First-principles data

At the r²SCAN+rVV10 shifted to the HSE06 gap level, trigonal cesium rubidium gold sulfide (Cs₃RbAu₆S₅) [#157] shows a n(E ⊥ c) at 589 nm of 2.37 and a refractive index nc at 589 nm of 2.16.

According to r²SCAN+rVV10, tetragonal cesium potassium tin bromide (Cs₂KSn₂Br₇) [#139] has an energy separation ΔE to the next valence band of 0.33 eV.

According to r2SCAN meta-GGA, FeCo4Ni4 [I4/mmm] has an EFG Vzz (Ni) of 0.76 ×10²¹ V/m², an EFG asymmetry parameter η at the Ni site of 0.50, an absolute value of eQV_zz/h at the nickel nucleus of 2.98 MHz and a max. NQR freq. (Ni) of 1.55 MHz.

At the r2SCAN meta-GGA level, tetragonal Pd₂YGeSi [#107] shows a ρλ along the worst axis of 15.1 ×10⁻¹⁶ Ω m².